First-principles data

bixbyite In2O3 in Ia-3, No. 206, V_O-N_O, spin magnetic moments of 0 and 1 μB in charge states +3 and +2, respectively, metastable in charge state +2; DD-r²SCAN (remark: one charge is never the lowest (negative U); the pair isn't bound at some charges; from an extrapolated curve; such values missed their lab check); Franck–Condon relaxation energy in charge state +2 after a vertical transition from charge state +3 0.57 eV; S (q = +2, from the q = +3 geometry) 22
monoclinic ZrO2, point defect Se_O, O site, CN = 3 (Zr), d_avg = 2.09 Å, M = 1 μB (q = +1), 0 μB (q = 0); HISS (remark: it has rearranged away from the named sites; one charge is never the lowest (negative U); such values missed their lab check); Franck–Condon relaxation energy in charge state +1 after a vertical transition from charge state 0 1.08 eV; S (q = +1, from the q = 0 geometry) 32; ħΩ (charge +1, +1/0 configuration coordinate) 28 meV; Franck–Condon relaxation energy in charge state 0 after a vertical transition from charge state +1 1.35 eV; S (q = 0, from the q = +1 geometry) 39; ħΩ (charge 0, +1/0 configuration coordinate) 30 meV
wurtzite AlN, V_N-Si_Al, spin magnetic moments of 1 and 0 μB in charge states -1 and -2, respectively, metastable in charge state -1; r2SCAN meta-GGA (remark: one charge is never the lowest (negative U); such values missed their lab check); Franck–Condon relaxation energy in charge state -1 after a vertical transition from charge state -2 1.05 eV; S (q = -1, from the q = -2 geometry) 22; ħΩ (charge -1, -1/-2 configuration coordinate) 42 meV; Franck–Condon relaxation energy in charge state -2 after a vertical transition from charge state -1 0.94 eV; S (q = -2, from the q = -1 geometry) 22; ħΩ (charge -2, -1/-2 configuration coordinate) 36 meV
C in Fd-3m, Na on C's site, net spin 3 μB at charge 0 and 2 μB at charge -1; r2SCAN meta-GGA (remark: the spin is unsure; such values missed their lab check); Franck–Condon relaxation energy in charge state 0 after a vertical transition from charge state -1 0.08 eV; S (q = 0, from the q = -1 geometry) 2.6; ħΩ (charge 0, 0/-1 configuration coordinate) 31 meV; Franck–Condon relaxation energy in charge state -1 after a vertical transition from charge state 0 0.04 eV; S (q = -1, from the q = 0 geometry) 1.2; ħΩ (charge -1, 0/-1 configuration coordinate) 36 meV
beta-Ga2O3, point defect As_Ga, Ga site, CN = 4 (O), d_avg = 1.84 Å, M = 0 μB (q = +2), 1 μB (q = +1); r2SCAN meta-GGA (remark: one charge is never the lowest (negative U); from an extrapolated curve; such values missed their lab check); Franck–Condon relaxation energy in charge state +1 after a vertical transition from charge state +2 1.44 eV; S (q = +1, from the q = +2 geometry) 32
alpha-quartz SiO2 in P3_221, No. 154, V_Si-Zr_Si, spin magnetic moments of 0 and 1 μB in charge states -2 and -3, respectively, metastable in charge state -2; r2SCAN meta-GGA (remark: it has rearranged away from the named sites; the same atoms are lower as another defect; a lower electronic state was found; one charge is never the lowest (negative U); an unsure charge correction; such values missed their lab check); Franck–Condon relaxation energy in charge state -2 after a vertical transition from charge state -3 1.58 eV; Franck–Condon relaxation energy in charge state -3 after a vertical transition from charge state -2 4.17 eV
alpha-Al2O3 in R-3c, No. 167, point defect Cu_Al, net spin moment: 1 μB for charge -1, 0 μB for charge -2; DD-r²SCAN (remark: such values missed their lab check); Franck–Condon relaxation energy in charge state -1 after a vertical transition from charge state -2 1.65 eV; S (q = -1, from the q = -2 geometry) 41; ħΩ (charge -1, -1/-2 configuration coordinate) 34 meV; Franck–Condon relaxation energy in charge state -2 after a vertical transition from charge state -1 1.59 eV; S (q = -2, from the q = -1 geometry) 49; ħΩ (charge -2, -1/-2 configuration coordinate) 26 meV
rutile GeO2 in P42/mnm, Co on Ge's site, net spin 1 μB at charge 0 and 0 μB at charge -1; HSE06 hybrid DFT (remark: such values missed their lab check); Franck–Condon relaxation energy in charge state 0 after a vertical transition from charge state -1 0.71 eV; S (q = 0, from the q = -1 geometry) 9.4; ħΩ (charge 0, 0/-1 configuration coordinate) 66 meV; Franck–Condon relaxation energy in charge state -1 after a vertical transition from charge state 0 0.72 eV; S (q = -1, from the q = 0 geometry) 9.4; ħΩ (charge -1, 0/-1 configuration coordinate) 68 meV
Si2N2O in Cmc21, Co on Si's site, net spin 6 μB at charge +1 and 5 μB at charge 0; DD-r²SCAN (remark: such values missed their lab check); Franck–Condon relaxation energy in charge state +1 after a vertical transition from charge state 0 0.98 eV; S (q = +1, from the q = 0 geometry) 20; ħΩ (charge +1, +1/0 configuration coordinate) 40 meV; Franck–Condon relaxation energy in charge state 0 after a vertical transition from charge state +1 0.85 eV; S (q = 0, from the q = +1 geometry) 15; ħΩ (charge 0, +1/0 configuration coordinate) 45 meV
c-Si, Zn_Si-Al_Si, net spin moment: 1 μB for charge 0, 0 μB for charge -1; HISS (remark: from an extrapolated curve; such values missed their lab check); Franck–Condon relaxation energy in charge state 0 after a vertical transition from charge state -1 0.12 eV; S (q = 0, from the q = -1 geometry) 5.0
4H-SiC in P63mc, P on C's site next to a vacancy of C, on the hexagonal site of C and the hexagonal site of C, net spin 1 μB at charge 0 and 0 μB at charge -1; r2SCAN meta-GGA (remark: one charge is never the lowest (negative U); such values missed their lab check); Franck–Condon relaxation energy in charge state 0 after a vertical transition from charge state -1 0.55 eV; S (q = 0, from the q = -1 geometry) 17; ħΩ (charge 0, 0/-1 configuration coordinate) 28 meV; Franck–Condon relaxation energy in charge state -1 after a vertical transition from charge state 0 0.68 eV; S (q = -1, from the q = 0 geometry) 18; ħΩ (charge -1, 0/-1 configuration coordinate) 34 meV
wurtzite GaN in P6_3mc, No. 186, V_Ga-Cd_Ga, net spin moment: 1 μB for charge +1, 0 μB for charge 0; r2SCAN meta-GGA (remark: the same atoms are lower as another defect; such values missed their lab check); Franck–Condon relaxation energy in charge state +1 after a vertical transition from charge state 0 0.38 eV; S (q = +1, from the q = 0 geometry) 9.6; ħΩ (charge +1, +1/0 configuration coordinate) 29 meV; Franck–Condon relaxation energy in charge state 0 after a vertical transition from charge state +1 0.51 eV; S (q = 0, from the q = +1 geometry) 12; ħΩ (charge 0, +1/0 configuration coordinate) 35 meV
m-HfO2, point defect W_i, net spin moment: 1 μB for charge +1, 0 μB for charge 0; r2SCAN meta-GGA (remark: the spin is unsure; such values missed their lab check); Franck–Condon relaxation energy in charge state +1 after a vertical transition from charge state 0 0.86 eV; S (q = +1, from the q = 0 geometry) 26; ħΩ (charge +1, +1/0 configuration coordinate) 25 meV; Franck–Condon relaxation energy in charge state 0 after a vertical transition from charge state +1 0.76 eV; S (q = 0, from the q = +1 geometry) 23; ħΩ (charge 0, +1/0 configuration coordinate) 24 meV
InGaZnO4 in P2/m, No. 10, V_Zn-Ga_Zn, ordered-cation model, N↑ − N↓ equivalent to 1 μB at q = +2 and 0 μB at q = +1; HSE06 hybrid DFT (remark: one charge is never the lowest (negative U); such values missed their lab check); Franck–Condon relaxation energy in charge state +2 after a vertical transition from charge state +1 1.32 eV; S (q = +2, from the q = +1 geometry) 36; ħΩ (charge +2, +2/+1 configuration coordinate) 32 meV; Franck–Condon relaxation energy in charge state +1 after a vertical transition from charge state +2 1.56 eV; S (q = +1, from the q = +2 geometry) 41; ħΩ (charge +1, +2/+1 configuration coordinate) 35 meV
rocksalt MgO, point defect Os_Mg, net spin moment: 0 μB for charge 0, 1 μB for charge -1; HISS (remark: from an extrapolated curve; such values missed their lab check); Franck–Condon relaxation energy in charge state -1 after a vertical transition from charge state 0 1.95 eV; S (q = -1, from the q = 0 geometry) 33
zinc-blende SiGe in F-43m, Ga on Si's site next to a vacancy of Ge, an ordered alloy, net spin 1 μB at charge 0 and 2 μB at charge -1; r2SCAN meta-GGA (remark: the same atoms are lower as another defect; the spin is unsure; such values missed their lab check); Franck–Condon relaxation energy in charge state 0 after a vertical transition from charge state -1 0.04 eV; S (q = 0, from the q = -1 geometry) 5.3; ħΩ (charge 0, 0/-1 configuration coordinate) 8 meV; Franck–Condon relaxation energy in charge state -1 after a vertical transition from charge state 0 0.11 eV; S (q = -1, from the q = 0 geometry) 9.8; ħΩ (charge -1, 0/-1 configuration coordinate) 11 meV
rutile TiO2 in P4_2/mnm, No. 136, point defect Cr_Ti, net spin moment: 2 μB for charge 0, 3 μB for charge -1; HSE06 hybrid DFT (remark: depends on the cell's size; such values missed their lab check); Franck–Condon relaxation energy in charge state 0 after a vertical transition from charge state -1 0.91 eV; S (q = 0, from the q = -1 geometry) 30; ħΩ (charge 0, 0/-1 configuration coordinate) 24 meV; Franck–Condon relaxation energy in charge state -1 after a vertical transition from charge state 0 1.16 eV; S (q = -1, from the q = 0 geometry) 40; ħΩ (charge -1, 0/-1 configuration coordinate) 24 meV
tetragonal SrTiO3, point defect Mg_Ti, net spin moment: 1 μB for charge -1, 0 μB for charge -2; DD-r²SCAN (remark: one charge is never the lowest (negative U); depends on the cell's size; may include a distortion of the host itself; from an extrapolated curve; such values missed their lab check); Franck–Condon relaxation energy in charge state -1 after a vertical transition from charge state -2 1.09 eV; S (q = -1, from the q = -2 geometry) 29
α-Ge, Sb_Ge-P_Ge, net spin moment: 0 μB for charge +2, 1 μB for charge +1; DD-r²SCAN (remark: one charge is never the lowest (negative U); the pair isn't bound at some charges; from an extrapolated curve; such values missed their lab check); Franck–Condon relaxation energy in charge state +1 after a vertical transition from charge state +2 0.20 eV; S (q = +1, from the q = +2 geometry) 14
2H-MoS2 in P63/mmc, Cl on S's site, net spin 0 μB at charge +1 and 1 μB at charge 0; DD-r²SCAN (remark: such values missed their lab check); Franck–Condon relaxation energy in charge state +1 after a vertical transition from charge state 0 0.27 eV; S (q = +1, from the q = 0 geometry) 8.6; ħΩ (charge +1, +1/0 configuration coordinate) 32 meV; Franck–Condon relaxation energy in charge state 0 after a vertical transition from charge state +1 0.13 eV; S (q = 0, from the q = +1 geometry) 6.9; ħΩ (charge 0, +1/0 configuration coordinate) 19 meV
Ga7AlAs8 in F-43m, Ir on Al's site, an ordered alloy; HSE06 hybrid DFT (remark: a lower state may be missing; unreliable, as a larger cell changes the relaxation energy greatly); Franck–Condon shift for electron capture at charge +1 0.18 eV; mean phonon energy E_ph for capture of an electron by the +1 charge state 20 meV
beta-Si3N4, C_Si-C_Si, spin magnetic moments of 0 and 1 μB in charge states 0 and -1, respectively, metastable in charge state -1; HISS (remark: one charge is never the lowest (negative U); the pair isn't bound at some charges; such values missed their lab check); Franck–Condon relaxation energy in charge state 0 after a vertical transition from charge state -1 1.17 eV; S (q = 0, from the q = -1 geometry) 12; ħΩ (charge 0, 0/-1 configuration coordinate) 96 meV; Franck–Condon relaxation energy in charge state -1 after a vertical transition from charge state 0 0.87 eV; S (q = -1, from the q = 0 geometry) 9.6; ħΩ (charge -1, 0/-1 configuration coordinate) 84 meV
ZB GaAs, H_i-N_As, net spin moment: 0 μB for charge +1, 1 μB for charge 0; HISS (remark: such values missed their lab check); Franck–Condon relaxation energy in charge state +1 after a vertical transition from charge state 0 0.50 eV; S (q = +1, from the q = 0 geometry) 30; ħΩ (charge +1, +1/0 configuration coordinate) 16 meV; Franck–Condon relaxation energy in charge state 0 after a vertical transition from charge state +1 0.38 eV; S (q = 0, from the q = +1 geometry) 22; ħΩ (charge 0, +1/0 configuration coordinate) 17 meV
ordered Hf0.5Zr0.5O2 in Pc, No. 7, point defect S_O, on the O sublattice with 2 Hf and 2 Zr neighbours, average bond length 2.19 Å, total magnetization 1 μB for q = +5 and 0 μB for q = +4, in a metastable structure at q = +4; HISS (remark: it has rearranged away from the named sites; one charge is never the lowest (negative U); an unsure charge correction; a lower structure may be missing; such values missed their lab check); Franck–Condon relaxation energy in charge state +5 after a vertical transition from charge state +4 1.73 eV; Franck–Condon relaxation energy in charge state +4 after a vertical transition from charge state +5 2.47 eV